Calculated properties

h-BN (space group P63/mmc), C on B's site next to Si on B's site, at the measured lattice, charge +1, spin 1/2, about C1 symmetry, nucleus: B with 3 N at 1.43 to 1.46 Å, 2.64 Å from the atom with the most spin | PBEsol on HSE06 geometries | ¹¹B Fermi contact term A$_{iso}$: -1.54 MHz | b(¹¹B) (A∥ = a + 2b): -0.67 MHz | ¹¹B quadrupolar coupling constant C$_{Q}$: 3.39 MHz | spin density integrated over the atom's Voronoi cell: 0.008 electrons